First-principles data

cubic AlSc (Pm-3m, No. 221), W diffusing by the vacancy mechanism, substituting for Al, as a complex with a vacant Al site
functional: r²SCAN
Bader charge of W (at the transition state): -2.81 e
magnetic moment of W (at the transition state): 0.17 μB
relaxation volume (at the transition state): 6.6 Å³
shortest W-Al distance (at the transition state): 2.56 Å
shortest W-Sc distance (at the transition state): 2.71 Å